DFT results

Compound, Symmetry, System, Theory, Result
barium tetragermanate-type BaSi4O9, "P321, No. 150", -, r2SCAN, electron–LO-phonon coupling constant αe 3.11; polaron binding energy for electrons 201 meV; electron polaron mass 1.3 m_e; Fröhlich coupling constant α for holes 6.56; effective LO phonon energy ħω_LO 61 meV
LiSr3Be3(BO3)3F4, "R3m, No. 160", -, r2SCAN, average phonon frequency of the Li atoms 414 cm-1; average phonon frequency of the Sr atoms 131 cm-1; average phonon frequency of the Be atoms 704 cm-1; average phonon frequency of the B atoms 919 cm-1; average phonon frequency of the O atoms 519 cm-1; average phonon frequency of the F atoms 286 cm-1
SbSiSe3, "R-3, No. 148", -, HSE06+SOC, intrinsic carrier concentration at 600 K 3.9e+15 per cm³; intrinsic carrier concentration at 900 K 1.6e+17 per cm³
CuMgAs2O7, "P21/c, No. 14", -, r2SCAN, root mean square displacement (RMSD) of As along the crystallographic a axis at 298 K 0.064 angstrom; rms vibrational amplitude of As in the b direction at 298 K 0.068 angstrom; √⟨u_c²⟩ of As at 298 K 0.071 angstrom; root mean square displacement (RMSD) of O along the crystallographic a axis at 298 K 0.097 angstrom; rms vibrational amplitude of O in the b direction at 298 K 0.092 angstrom; √⟨u_c²⟩ of O at 298 K 0.114 angstrom
BaLaAgTeS2, "Cmcm, No. 63", n-type conduction, HSE06+SOC, thermopower at 600 K for a doping level of 1e+18 cm⁻³ -576 uV/K; thermopower at 600 K for a doping level of 1e+19 cm⁻³ -378 uV/K; thermopower at 600 K for a doping level of 1e+20 cm⁻³ -187 uV/K; thermopower at 600 K for a doping level of 1e+21 cm⁻³ -49 uV/K
orthorhombic Ca3AsN, -, -, r2SCAN, lattice vibrational free energy at 50 K 39 meV/atom; lattice vibrational free energy at 100 K 36 meV/atom; lattice vibrational free energy at 200 K 20 meV/atom; lattice vibrational free energy at 298 K -6 meV/atom; lattice vibrational free energy at 600 K -128 meV/atom; lattice vibrational free energy at 1000 K -348 meV/atom
K2PdP2, Cmcm, at 300 K, r2SCAN+rVV10, phonon frequency at which cumulative κ_lat reaches 50% of the total 40 cm-1; phonon frequency at which cumulative κ_lat reaches 90% of the total 119 cm-1
MgZnSe2, "Pmc21, No. 26", -, r2SCAN+rVV10 and r2SCAN, electron–LO-phonon coupling constant αe 0.555; polaron binding energy for electrons 20 meV; electron polaron mass 0.19 m_e; Fröhlich coupling constant α for holes 1.43; binding energy of the hole polaron 52 meV; polaronic hole mass 1.7 m_e